First-principles data

formula, case, theory, remark, result
"model SiOCH: methylated a-SiO2, 2.8 Si-CH3 nm⁻², 1.4 OH nm⁻²", "reaction Co(CO)3(NO) → Co(CO)2(NO)* + CO at a full inhibitor layer of (dimethylamino)trimethylsilane (bound by SiMe3(NMe2) + H* → SiC3H9* + C2H7N; 0.7 per nm²), supercell area of 1.45 nm²", HSE06-D3(BJ)//r²SCAN+rVV10, "not checked against measurements; from a constrained structure, not a true saddle; its electronic state is in doubt; one patch of a glass that a learned potential made; the slab may have a lower form", "transition-state energy (relative to the separated reactants) 0.72 eV; activation barrier (from the adsorbed state) 1.30 eV; shift of the transition-state energy by the inhibitor (inhibited less uninhibited surface, each at its best site) -0.14 eV"
bare (110) face of tungsten, "reaction SiMe2(tBu)(NMe2) → C8H20NSi* + H* (by C-H scission; SiMe2(tBu)(NMe2) = (tert-butyl)(dimethylamino)dimethylsilane), supercell area of 1.13 nm²", rev-vdW-DF2//r²SCAN+rVV10, r2SCAN+rVV10 missed its lab check on barriers, activation barrier (from the adsorbed state) 0.36 eV; transition-state energy (relative to the separated reactants) -0.59 eV
amorphous HfO2 with 6.7 OH per 100 Å² of surface, "GaCl3 adsorbed on a full inhibitor layer of aniline (bound by aniline + OH* → C6H6N* + H2O; 4.2 per nm²), less one molecule per cell,, 1.19 nm² supercell, gas pressure 10 Pa", transition-state theory on HSE06-D3(BJ)//r²SCAN+rVV10, not checked against measurements; one patch of a glass that a learned potential made; with estimated vibrations, "log10 of the equilibrium fractional coverage by the intact molecule, ignoring reactions (250 °C) -1.9"
β-Si3N4(0001) with 6.0 OH and 6.0 NH per nm², "reaction O-H* + Ru(C6H6)(chd) → O-Ru(chd)(C6H6·H)* (Ru(C6H6)(chd) = (benzene)(1,3-cyclohexadiene)ruthenium), 1.50 nm² cell", r²SCAN+rVV10, the slab has a lower form, Bader charge of the reacting O atom at the transition state -1.57 e; Bader charge of the reacting H atom at the transition state 0.18 e; Bader charge of the reacting Ru atom at the transition state 0.78 e; Bader charge of the reacting C atom at the transition state -0.07 e
bare (111) face of copper, "reaction Hf(OiPr)4 → C12H27HfO4* + H* (by C-H scission; Hf(OiPr)4 = tetraisopropoxohafnium) at a full inhibitor layer of acetic acid (bound by AcOH → C2H3O2* + ½ H2; 6.7 per nm²), 1.48 nm² supercell, gas pressure 10 Pa", transition-state theory on r²SCAN+rVV10, "not checked against measurements; the inhibitors move aside, over an unknown barrier; with estimated vibrations", Arrhenius activation energy of the reaction from the adsorbed state (250 °C) 2.52 eV; log10 of the prefactor of the reaction from the adsorbed state in s⁻¹ (250 °C) 12.5; log10 of the rate constant of the reaction from the adsorbed state in s⁻¹ (250 °C) -11.8; log10 of the reaction probability per collision (250 °C) -24.8
bare (100) face of TiN, "reaction [C5H8O2]H* + RuO4 → [C5H8O2]ORuO2(OH)* at a full inhibitor layer of pivalic acid (bound by tBuCOOH → C5H9O2* + ½ H2; 3.9 per nm²), 1.78 nm² supercell, gas pressure 10 Pa", transition-state theory on optB88-vdW//r²SCAN+rVV10, "not checked against measurements; an unconfirmed saddle; each molecule is taken to wait as the bound ion; its electronic state is in doubt; the adsorbed precursor is ionized, so this holds only at about one per cell; the reference layer relaxed to a lower form; with estimated vibrations", "log10 of the net rate per site in s⁻¹, ignoring competing reactions (250 °C) -5.8"
bare (0001) face of ruthenium, "tricarbonyl(trimethylenemethane)ruthenium adsorbed on a full inhibitor layer of CF3C2H4SH (bound by CF3C2H4SH → C3H4SF3* + ½ H2; 5.7 per nm²), 1.57 nm² supercell, gas pressure 10 Pa", transition-state theory on rev-vdW-DF2//r²SCAN+rVV10, not checked against measurements; with estimated vibrations, "log10 of the equilibrium fractional coverage by the intact molecule, ignoring reactions (250 °C) -12.3"
bare (0001) face of cobalt, "reaction Ru(tmm)(CO)3 → C7H5O3Ru* + H* (by C-H scission; Ru(tmm)(CO)3 = tricarbonyl(trimethylenemethane)ruthenium) at a full inhibitor layer of butanal (bound by butanal → C4H7O* + ½ H2; 6.1 per nm²), 1.47 nm² supercell, gas pressure 10 Pa", transition-state theory on optB88-vdW//r²SCAN+rVV10, "not checked against measurements; a structure isn't fully relaxed; from a constrained structure, not a true saddle; the inhibitors move aside, over an unknown barrier; with estimated vibrations", Arrhenius activation energy of the reaction from the adsorbed state (250 °C) 4.57 eV; log10 of the rate constant of the reaction from the adsorbed state in s⁻¹ (250 °C) -31.8; log10 of the reaction probability per collision (250 °C) -45.6